First-principles data

formula; symmetry; system; functional; remark; result
gaseous YCl(SMe); -; name: chloro(methanethiolato)yttrium; ωB97M-V//ωB97X-D3(BJ); not checked against measurements; adiabatic IP 6.10 eV
OH/H-terminated Si(100)-(2×1), one of each per dimer, with all OH groups on the same side of the dimer row; -; "reaction O-H* + O-HfCl3* → (O)2HfCl2* + HCl (later ligand exchange; following O-H* + HfCl4 → O-HfCl3* + HCl; the grafted Hf is bonded to one O and one OH of the surface), 1.18 nm² cell"; rev-vdW-DF2//r²SCAN+rVV10; not checked against measurements; "reaction energy to the separated products 0.69 eV; energy change of reaction up to the adsorbed products 0.27 eV; E_des of the gaseous product 0.42 eV"
β-Ga2O3; C2/m, #12; vacancy on the Ga sublattice (VGa), on the Ga site with 4 O neighbours at a mean 1.84 Å, net spin 1 μB at charge 0 and 2 μB at charge -1, in a metastable form at charge 0; HISS; "one charge is never the lowest (negative U); may be a broken-symmetry spin state"; "total mass-weighted distortion ΔQ (0/-1) 2.83 amu^½ Å; max. atomic displacement, 0/-1 0.24 Å"
N2 on clean monoclinic HfO2(-111); -; coverage 0.76 per nm², intact; r²SCAN+rVV10; -; "deformation energy of the surface 0.02 eV; adsorbate deformation energy 0.00 eV; interaction energy (E_int) of the distorted fragments, adsorbate and surface -0.42 eV; nonlocal dispersion component of E_ads -0.12 eV; change in zero-point energy upon adsorption 0.04 eV; highest harmonic wavenumber of the adsorbate 2435 cm⁻¹"
bare Ru(0001); -; "tricarbonyl(trimethylenemethane)ruthenium adsorbed on a full inhibitor layer of (dimethylamino)trimethylsilane (bound by SiMe3(NMe2) → SiC5H14N* + ½ H2; 1.9 per nm²), less one molecule per cell,, 1.57 nm² cell"; r²SCAN+rVV10; not checked against measurements; adsorption energy for molecular (undissociated) adsorption, negative if favourable -3.90 eV
AlNi; Pm-3m, #221; self-supporting film (orientation (110), thickness 1.21 nm), 6 atomic layers, with 8.6 O atoms/nm² adsorbed in an ordered layer on the top face, 300 K, current along [1-10]; r²SCAN; not checked against measurements; "conductance per unit width in the ballistic limit (Fermi energy shifted by -0.2 eV) 8.15 G₀/nm; conductance per unit width in the ballistic limit (Fermi energy shifted by -0.1 eV) 8.11 G₀/nm; conductance per unit width in the ballistic limit (Fermi energy shifted by +0.1 eV) 7.92 G₀/nm; conductance per unit width in the ballistic limit (Fermi energy shifted by +0.2 eV) 8.28 G₀/nm"
clean p(2×2)-reconstructed Si(100) surface with asymmetric dimers compared with amorphous SiO2 bearing 4.1 OH groups per nm²; -; initial uptake of PH3 with no inhibitor, precursor at 10 Pa; transition-state theory on optB88-vdW//r²SCAN+rVV10 (no better than guessing on published processes); "r2SCAN+rVV10 missed its lab check on sticking probabilities; first steps on ideal surfaces, not a film's selectivity; one patch of a glass that a learned potential made; the limits are for a further step that takes 1 s or no time; the slab has a lower form; this approach missed its lab check on selectivity; uptake on bare Si may be too low"; "lower-limit uptake-rate ratio of bare silicon to SiO2 at 400 °C (log10 scale) 15.3; lower-limit uptake-rate ratio of bare silicon to SiO2 at 500 °C (log10 scale) 11.6; lower-limit uptake-rate ratio of bare silicon to SiO2 at 600 °C (log10 scale) 8.8; upper limit at 400 °C of log10(uptake rate on bare Si / uptake rate on SiO2) 21.1; upper limit at 500 °C of log10(uptake rate on bare Si / uptake rate on SiO2) 18.8; upper limit at 600 °C of log10(uptake rate on bare Si / uptake rate on SiO2) 17.0"
bare TiN(100); -; "surface N atom (bonded to 5 Ti, and to Al of the adsorbate; 0.1 Å above the adsorbate-free surface's top heavy atom) beside intact adsorbed AlMe3, coverage 0.86 per nm²"; r²SCAN on r²SCAN+rVV10 geometries; -; "atoms-in-molecules (AIM) charge on N in the ground state -2.00 e; Bader charge of N with the core hole (hole charge included) -1.63 e"
Al; Fm-3m; free-standing 1.03 nm diameter [100] nanowire, 21 atoms per repeat, 300 K, current along the wire, by projection on atomic spheres; r²SCAN; -; ballistic conductance projected onto the under-coordinated atoms, normalised to the total 76.0 %
layered hexagonal (held flat) Al0.67Sc0.33N with B on 16.7% of the cation sites; -; clamped to the wurtzite phase's (0001) plane at +1% biaxial strain, one quasi-random Al24Sc16B8N48 cell; r²SCAN; not checked against measurements; "a-axis length 3.253 Å; c-axis length 4.722 Å"
gaseous CH3CH2OCO; -; -; ωB97M-V//ωB97X-D3(BJ); not checked against measurements; adiabatic electron affinity EA_ad 1.36 eV
gas-phase dissociative ionization e⁻ + SnMe(NMe2)3 → SnMe(NMe2)2⁺ + NMe2 + 2 e⁻; -; -; PBE0-D3(BJ)//ωB97X-D3(BJ); not checked against measurements; thermochemical threshold at 0 K 8.42 eV